Computed values

At the G0W0+BSE level, Si$_2$Ge$_2$N$_4$SO (#8) ((1,1) superlattice) shows a n$_{BSE}$(589 nm) of 2.024. In the lab, ZrO2 (tetragonal, P42/nmc) shows a refractive index of 2.05 (film, visible region, approximate). At the HSE06+BSE level, ZrO2 (P42/nmc) shows a n$_{BSE}$(589 nm) of 2.385. According to HSE06+BSE, LN-type ZnSnO$_3$ has a n$_{BSE}$(589 nm) of 2.121. According to HSE06+BSE, ordered HfSi$_{0.5}$Ge$_{0.5}$O$_4$ (#119) ((1,1) superlattice) has a n$_{BSE}$(589 nm) of 2.010. When KNbO3 (amorphous) is measured, the refractive index is 2.119 (barrier layer amorphised by He ion implantation, waveguide mode profiling). According to G0W0+BSE, KNbO$_3$ (#221) has a n$_{BSE}$(589 nm) of 2.552. According to HSE06+BSE, CaSnO3 (Cmcm) has a n$_{BSE}$(589 nm) of 2.031.